Computed values

zinc blende GaN with Zn on 4.17% of the cation sites and O on 4.17% of the anion sites, stress-free, one quasi-random Ga46Zn2N46O2 cell | r2SCAN+rVV10 | V per cation: 22.67 Å^3
low-density amorphous InGaZnO4 (5.53 g/cm³), In atom (bonded to 5 O; 3.77 Å from the defect) at interstitial H (charge -1; as a hydroxyl; nearest metals Ga at 2.4 Å, In at 2.6 Å, In at 2.8 Å, Ga at 2.8 Å and In at 2.8 Å) | HSE06 on r2SCAN geometries (remark: such values missed their lab check, which had only other elements; a learned potential made the glass; the structure isn't a minimum in HSE06; metals trap two of the electrons, and in HSE06 such forms are almost never as stable as charge +1; includes a lasting rearrangement of the glass) | quadrupole coupling constant C_Q of ¹¹⁵In: -313 MHz
the reaction Ni(CH3NC(CH2)NCH3)(Me-amd)* → Ni(Me-amd)* + CH3NC(CH2)NCH3* on Si-terminated NiSi2(111), Me-amd: N,N'-dimethylacetamidinate | optB88-vdW//rev-vdW-DF2 (remark: this method puts whole depositions too far uphill) | reaction energy relative to isolated adsorbed species, without coadsorbate interactions: -0.92 eV
amorphous Ga-Zn-O with Ga:Zn = 1:2, Zn atom (bonded to 4 O; 2.94 Å from the defect) at an O vacancy holding two H (charge +2; as one H on metal and a hydroxyl; the missing O was bonded to 1 Ga and 3 Zn; nearest metals Ga at 1.9 Å, Zn at 1.9 Å, Zn at 2.1 Å, Zn at 2.8 Å and Zn at 3.3 Å) | r²SCAN (remark: not checked against measurements; a learned potential made the glass; without the cell's charged background, about 0.2 eV higher per unit of positive charge; with the core hole its sign may differ) | Zn 1s BE shift (initial state only) vs. mean Zn BE of the defect-free film: -0.05 eV | initial-state Zn 1s core-level binding energy shift relative to the same atom in the defect-free structure: -0.01 eV
amorphous HfO2 with 6.7 F/nm², reaction Hf* + 4 F* + HNMe2(g) → Hf vacancy + HfF3(NMe2)(g) + HF(g) at a top Hf atom (originally bonded to 5 F and 1 O), cell area 1.19 nm² | HSE06-D3(BJ)//r2SCAN+rVV10 (remark: r2SCAN+rVV10 missed its lab check on which materials etch; one patch of a glass that a learned potential made; the surface is metastable, as it has a lower form) | overall reaction energy per removed atom: 5.02 eV
SiO2 on Si(001) under 1.5% biaxial tension, O atom (bonded to 2 Si at 1.60 to 1.62 Å with an angle of 149°; 4.3 Å from the defect's centre; 4.2 Å into the amorphous SiO2 from the interface) at interstitial H (charge -1; 5.3 Å into the amorphous SiO2 from the interface) in a stack | PBEsol ΔSCF on HSE06 geometries (remark: atoms' shifts narrowly missed their lab check; one small model of the interface) | O 1s binding energy shift with respect to the same atom without the defect: -0.49 eV | initial-state O 1s binding energy shift relative to the same atom in the defect-free structure: -0.50 eV | screening part of the defect-induced O 1s core-level shift (same atom, with vs. without the defect): 0.01 eV
amorphous In-Ga-O with In:Ga = 1:2, O atom (bonded to 2 Ga; 1.88 Å from the defect) at interstitial H (charge +1; as a hydroxyl; nearest metals Ga at 2.4 Å, In at 2.5 Å, Ga at 2.6 Å, In at 2.7 Å and Ga at 2.8 Å) | r²SCAN (remark: such values missed their lab check; a learned potential made the glass) | ¹⁷O quadrupole coupling constant (C_Q): -4.61 MHz | η (EFG): 0.75
gas-phase dissociative electron attachment e⁻ + SnF(dmamp) → SnF + dmamp⁻, dmamp: 1-dimethylamino-2-methyl-2-propoxo | PBE0-D3(BJ)//ωB97X-D3(BJ) (remark: not checked against measurements) | 0 K thermochemical threshold energy: 2.35 eV
AlNi (#221), suspended (111)-oriented film, 1.07 nm in thickness,, thickness 13 atomic layers, two Al-terminated surfaces, T = 300 K, I ∥ [10-1] | r²SCAN (remark: not checked against measurements) | ballistic conductance per unit width for a Fermi level shift of -0.2 eV: 10.8 G₀/nm | ballistic conductance per unit width for a Fermi level shift of -0.1 eV: 10.1 G₀/nm | ballistic conductance per unit width for a Fermi level shift of +0.1 eV: 10.0 G₀/nm | ballistic conductance per unit width for a Fermi level shift of +0.2 eV: 10.8 G₀/nm
Ir (#225), suspended (100)-oriented film, 0.77 nm in thickness,, thickness: 4 atomic layers, adsorbate: Cl (ordered, top side only), coverage: 6.7 atoms/nm² | r²SCAN (remark: not checked against measurements) | adsorption energy per Cl atom relative to ½ Cl2 (negative = bound, no ZPE): -2.18 eV
surface step CH3OH* + F* → CH3O* + HF* on an Mo(110) slab carrying 10.7 preadsorbed F atoms per nm², A = 1.12 nm² | r2SCAN+rVV10//rev-vdW-DF2 (remark: not checked against measurements; the layer rearranges into a lower form than its reference; the layer rearranges into a higher form than its reference, and a lower one may exist; an adsorbed state may be short-lived; the layer has a lower arrangement that the search missed) | reaction energy relative to isolated adsorbed species, without coadsorbate interactions: 0.11 eV
Ru(0001) with one hcp-bound O atom per four top-layer Ru atoms (2×2 periodicity), S atom (in OS; bonded to O, and to 2 Ru of the surface) of reacted SOCl2 (split into OS (on Ru) and 2 × Cl (on Ru)), coverage = 0.99/nm2 | RPBE ΔSCF on r2SCAN+rVV10 geometries (remark: other products may be lower) | S 2p3/2 binding energy (referenced to the Fermi level, calibrated to one measured line): 162.94 eV
amorphous SiO2 with 4.1 OH per nm², reaction [C6H14Si]H* + RuO4 → [C6H14Si]ORuO2(OH)* at a full inhibitor layer of butyl(dimethylamino)dimethylsilane (bound by SiMe2(nBu)(NMe2) + H* → SiC6H15* + C2H7N; 2.1 per nm²), 1.45 nm² cell, gas at 10 Pa | transition-state theory on rev-vdW-DF2//r2SCAN+rVV10 (remark: not checked against measurements; one patch of a glass that a learned potential made; the slab has a lower form; with estimated vibrations) | Arrhenius parameter Ea for the rate constant from the adsorbed state at 250 °C: 0.88 eV | lg(k/s⁻¹) for the reaction starting from the adsorbed state, 250 °C: 4.2 | log10 of the backward rate constant (s⁻¹) at 250 °C: 0.9 | log10 of the gross forward rate per site in s⁻¹ at 250 °C, not corrected for the reverse reaction: -3.3
IrAl(110) / TaN(0001) (WC type, Ta-terminated) coincidence interface containing interstitial C, Γ = 1/1.14 atoms/nm², 9:16 interface supercell, twisted by 5.9°, TaN lattice strained -0.4% and -4.2% | RPBE (remark: the same calculation in r2SCAN missed its lab check; an idealized interface, with no sites tried inside the TaN; the conductor would break within itself first) | Rice-Wang change in work of separation per solute atom, solute on the IrAl fracture surface (negative if embrittling): 0.67 eV
N dangling bond (backed by three Si) near the interface of Si3N4 on Si(111), 5.2 Å into the amorphous Si3N4 from interface 1, total charge 0, reaction: N• + H2 → N-H + H | RPBE (remark: one path at one site in one model; not checked against measurements) | backward barrier: 0.00 eV
bare (100)-oriented silicon surface with asymmetric dimers in a primitive (2×2) pattern, C atom (bonded to O and Cr; one of 5 alike) of intact adsorbed Cr(CO)6, coverage = 0.85/nm2 | PBEsol ΔSCF on r2SCAN+rVV10 geometries (remark: its lab check passed, but had no case like this; less sure, as electrons probably drifted into a level that the hole pulls down) | C 1s core-electron binding energy (CEBE) from the adsorbate-free substrate's vacuum level on a scale anchored to one measured line: 291.90 eV
BaSnO3 (perovskite), (110) film at 0% biaxial strain, space group Pm-3m | r2SCAN+rVV10 (remark: not checked against measurements) | Sn effective coordination number: 6 | largest tin shift from the ideal position: 0.00 Å | largest oxygen shift from the ideal position: 0.00 Å
clean Ge(001)-2×1, strained by −3.0% in its plane, reaction PH3(g) → PH2* + H* (dissociative adsorption) at the two atoms of one dimer (bare Ge and bare Ge), 2.41 nm² cell | HSE06-D3(BJ)//r2SCAN+rVV10 (remark: r2SCAN+rVV10 missed its lab check on barriers) | Ea from the adsorbed state: 1.05 eV | transition-state energy relative to the separated reactants: -0.12 eV | reverse activation barrier Ea(rev): 1.48 eV
near-interface V_O, amorphous SiO2 on 1L MoS2, 2.5 Å into the amorphous SiO2 from interface 1, total charge 0, reaction: Si-Si + H2O → Si-OH + H-Si | r2SCAN+rVV10 + transition-state theory with a kT/h prefactor (remark: one path at one site in one model; not checked against measurements) | log10 of the backward rate constant in s⁻¹, including ZPE correction, at 125 °C: -28.9 | log10 of the backward rate constant in s⁻¹, including ZPE correction, at 400 °C: -11.6
SiO2 film on (1-100)-oriented 4H-SiC, mean line of the regular Si atoms inside the 4H-SiC in a stack | HSE06 ΔSCF (remark: one small model of the interface) | Si 2p core-electron binding energy (CEBE) from the 4H-SiC VBM, with one-line calibration to experiment: 99.23 eV
F interstitial in amorphous In-Ga-Zn-O (In:Ga:Zn = 2:3:1), at a site where it rests at charge -1 as a fluoride ion, with F bonded to Zn at 2.10 Å, In at 2.18 Å, In at 2.55 Å, In at 2.63 Å, Fermi level at the conduction band minimum, against ½F2 | HSE (remark: a learned potential made the glass; not checked against measurements; one site in one model) | formation energy at charge -1: -3.14 eV
CoI⁻ formation through loss of neutral CO in DEA to gaseous CoI(CO) | CCSD(T)//ωB97X-D3(BJ) (remark: not checked against measurements; a ground state's spin is unsure) | 0 K thermochemical threshold energy: 0.34 eV
aqueous [Cr(C4H4O6)(H2O)4]⁺, octahedral, quartet, ligand bound by 1 alcohol O and 1 carboxyl O, protonated at alcohol O and carboxyl O; ligand, in any protonation state: L-tartrate | ωB97M-V/SMD//B3LYP-D4 with no outer waters | Wiberg bond order from Cr to the ligand's alcohol O: 0.64 | Cr–ligand Wiberg bond order (carboxyl O donor): 0.46 | lowest Cr–O(H2O) WBI: 0.26 | max. WBI(Cr–OH2): 0.35
gaseous CH2CHCF2CF2 | ωB97M-V//ωB97X-D3(BJ) (remark: not checked against measurements) | AEA (anion consists of loosely bound fragments): 1.82 eV